Simulation summary

bare Ir(111), surface Ir atom (bonded to 9 Ir, and to Cl of the adsorbate; 0.1 Å above the adsorbate-free surface's top heavy atom; one of 2 alike) beside intact adsorbed GaCl3, coverage 0.98 per nm² by r2SCAN ΔSCF on r2SCAN+rVV10 geometries (remark: its lab check passed, but had no case like this; at best metastable, as a reacted form is lower) => Ir 4f7/2 XPS peak position on a Fermi-referenced binding-energy scale calibrated with one measured line 60.60 eV, Ir 4f7/2 binding energy shift relative to the substrate peak -0.21 eV, initial-state component of the Ir 4f7/2 binding energy shift with respect to the substrate line -0.27 eV, Ir 4f7/2 final-state shift vs. the substrate line 0.06 eV